DFT results

Q: What does r2SCAN give for the L21 TiRu2Si(111) surface (top layer Ru, then Si, from the bulk band edges)?
A: The ionization potential is 3.81 eV.

Q: What does r2SCAN+rVV10 give for the stannite ZnCu2SiTe4(110) surface (I-42m) (top layer a half-occupied layer of Cu2Te2, then ZnSiTe2, from the bulk band edges)?
A: The ionization potential is 4.91 eV.

Q: What does r2SCAN+rVV10 give for the Zn3HgSe4(110) surface (Pmn21) (top layer Se, then Zn and Se, from the bulk band edges)?
A: The ionization potential is 5.75 eV.

Q: What does HSE06 give for the BaCoSe2O6(101) surface (Pnma) (top layer Co, then O, 2 O and Se, from the bulk band edges)?
A: The ionization potential is 6.73 eV.

Task: estimate the HSE06 result for the TaMnBa2O6(110) surface (I4/mmm) (top layer MnTaO4, then Ba2O2, from the bulk band edges).
Answer: ionization potential 6.24 eV

Task: estimate the HSE06 result for the Bi2Se3O10(110) surface (C2/c) (top layer a half-occupied layer of O, then O and Se, from the bulk band edges).
Answer: ionization potential 7.92 eV

Q: What does r2SCAN give for the monoclinic TaLaO4(012) surface (top layer O, then 2 O, from the bulk band edges)?
A: The ionization potential is 6.94 eV.

Q: What does r2SCAN+rVV10 give for the C9H6CoN6O2(100) surface (C2/m) (top layer N, then N, from the bulk band edges)?
A: The ionization potential is 5.25 eV.

Task: estimate the HSE06 result for the Ca2SbF(001) surface (Cmce) (top layer a half-occupied layer of Ca, then F, from the bulk band edges).
Answer: ionization potential 1.98 eV

Q: What does r2SCAN+rVV10 give for the (1-12) surface of C2H5CdN3O5S (P-1) (ending in O over HO, from the bulk band edges)?
A: The ionization potential is 7.21 eV.

Q: What does r2SCAN give for the CoAg2Ba2O2Se2(001) surface (I4/mmm) (top layer a half-occupied layer of Se, then 2 Ag, from the bulk band edges)?
A: The ionization potential is 6.11 eV.

Task: estimate the HSE06 result for the (101) surface of Y4Si2O7S3 (I41/amd) (ending in half a plane of S over Si, from the bulk band edges).
Answer: ionization potential 6.13 eV

Task: estimate the HSE06 result for the In2Ba7Se6F8(001) surface (C2/m) (top layer a half-occupied layer of BaF2, then Ba, from the bulk band edges).
Answer: ionization potential 4.68 eV

Task: estimate the r2SCAN+U result for the clinopyroxene CoCaSi2O6(110) surface (top layer O, then Co, O and Si, from the bulk band edges).
Answer: ionization potential 6.73 eV

Task: estimate the HSE06 result for the rock-salt YN(210) surface (top layer YN, then YN, from the bulk band edges).
Answer: ionization potential 3.69 eV

Task: estimate the HSE06 result for the Ga3Ru(001) surface (P42/mnm) (top layer a half-occupied layer of Ga, then Ga, from the bulk band edges).
Answer: ionization potential 4.47 eV

Task: estimate the HSE06 result for the (011) surface of C6H4CuN5 (P-1) (ending in half a plane of H over H, from the bulk band edges).
Answer: ionization potential 4.86 eV

Task: estimate the HSE06 result for the In2Sr3P4(100) surface (Pnnm) (top layer a half-occupied layer of Sr, then In, from the bulk band edges).
Answer: ionization potential 3.61 eV

Task: estimate the r2SCAN+rVV10 result for the (100) surface of HgCd2SeS2 (Cmc21) (ending in CdS over CdS, from the bulk band edges).
Answer: ionization potential 6.08 eV

Q: What does HSE06 give for the In4Ba3O9(01-12) surface (R32) (top layer O, then Ba, from the bulk band edges)?
A: The ionization potential is 5.17 eV.

Q: What does r2SCAN give for the Ga8SbAs7(100) surface (F-43m) (top layer a half-occupied layer of Ga, then 4 As, from the bulk band edges)?
A: The ionization potential is 4.39 eV.

Q: What does r2SCAN give for the CuBC4N4(211) surface (P-43m) (top layer 2 N, then 2 C (out of 3 C), CuBCN and 2 N, from the bulk band edges)?
A: The ionization potential is 7.50 eV.

Q: What does r2SCAN give for the (10-11) surface of hexagonal WSi2 (P6222) (ending in half a plane of Si over Si, from the bulk band edges)?
A: The ionization potential is 4.29 eV.

Task: estimate the HSE06 result for the (100) surface of PbS (Pnma) (ending in S over Pb, from the bulk band edges).
Answer: ionization potential 5.23 eV
In experiments on PbS (Fm-3m), the ionisation energy is 5 eV (photoemission threshold).